Computed values

Task: estimate the GGA-PBEsol result for Cd2Ge2PAs3 in C2.
Answer: E$_{f}$ -0.06 eV/atom

Task: estimate the r2SCAN meta-GGA result for tetragonal Li$_{2}$MgSiSe$_{4}$ in I$\bar{4}$, no. 82.
Answer: E$_{f}$ -1.14 eV/atom

Q: What does HSE06 hybrid DFT give for orthorhombic W$_{3}$Mo in Immm, no. 71 (remark: doubtful: it includes the strain energy of another functional's geometry)?
A: The E$_{f}$ is 0.00 eV/atom.

Task: estimate the r2SCAN meta-GGA result for trigonal In$_{4}$P$_{2}$AsSb in P3m1, no. 156.
Answer: E$_{f}$ -0.30 eV/atom

Q: What does GGA-PBEsol give for Hf3ZrSe8 in P-3m1 (remark: doubtful: it includes the strain energy of another functional's geometry)?
A: The E$_{f}$ is -1.33 eV/atom.

Q: What does r2SCAN meta-GGA give for Y4ZnSi3 in P4/mmm?
A: The E$_{f}$ is -0.49 eV/atom.

Task: estimate the r2SCAN+D4 result for orthorhombic La$_{2}$CuBiS$_{5}$ in Ima2, no. 46.
Answer: E$_{f}$ -1.64 eV/atom

Q: What does mBEEF give for tetragonal RuPt$_{2}$AgAl$_{2}$ in P$\bar{4}$m2, no. 115?
A: The E$_{f}$ is -0.28 eV/atom.

Task: estimate the MS0 result for ThSeF2 in Pmmn.
Answer: E$_{f}$ -3.25 eV/atom

Q: What does r2SCAN meta-GGA give for hexagonal Y$_{3}$CoAl$_{3}$Si$_{2}$ in P$\bar{6}$2m, no. 189?
A: The E$_{f}$ is -0.74 eV/atom.

Task: estimate the r2SCAN+D3(BJ)-ATM result for HfZr2GeO8 in P-42m (remark: doubtful: it includes the strain energy of another functional's geometry).
Answer: E$_{f}$ -3.32 eV/atom

Q: What does RPA@r2SCAN give for KRb₂P in #225 (remark: doubtful: it includes the strain energy of another functional's geometry)?
A: The E$_{f}$ is -0.22 eV/atom.

Task: estimate the RPA@PBEsol result for manganese aluminum boride MAB phase (remark: doubtful: it includes the strain energy of another functional's geometry).
Answer: E$_{f}$ -0.42 eV/atom

Q: What does PBEsol+D3 give for Cd5PbSe4Te2 in P3m1 (remark: doubtful: it includes the strain energy of another functional's geometry)?
A: The E$_{f}$ is -0.38 eV/atom.

Q: What does r2SCAN meta-GGA give for tetragonal Lu$_{2}$NbVO$_{8}$ in I$\bar{4}$, no. 82?
A: The E$_{f}$ is -3.36 eV/atom.

Task: estimate the r2SCAN+D3(BJ) result for monoclinic LaAlSeS in Pm, no. 6.
Answer: E$_{f}$ -1.66 eV/atom

Q: What does GGA-PBEsol give for LaPdO₄ in #2?
A: The E$_{f}$ is -1.56 eV/atom.

Task: estimate the DFT-LDA result for chalcopyrite magnesium germanium arsenide.
Answer: E$_{f}$ -0.24 eV/atom

Task: estimate the GGA-PBEsol result for orthorhombic Hg$_{4}$Se$_{3}$S in Amm2, no. 38.
Answer: E$_{f}$ -0.17 eV/atom

Task: estimate the r2SCAN meta-GGA result for rhombohedral Ba$_{2}$IrCu in R3m, no. 160.
Answer: E$_{f}$ -0.19 eV/atom

Q: What does GGA-PBEsol give for BeTe in P42/mnm?
A: The E$_{f}$ is -0.28 eV/atom.

Q: What does r2SCAN-L give for orthorhombic CaLaRu$_{4}$P$_{4}$ in Cmmm, no. 65?
A: The E$_{f}$ is -0.99 eV/atom.

Q: What does AM05 give for tetragonal Ta$_{2}$Ni$_{4}$Al$_{3}$Ge$_{3}$ in I4/mmm, no. 139?
A: The E$_{f}$ is -0.34 eV/atom.

Q: What does GGA-PBEsol give for orthorhombic TiTaSi$_{2}$ in Immm, no. 71?
A: The E$_{f}$ is -0.48 eV/atom.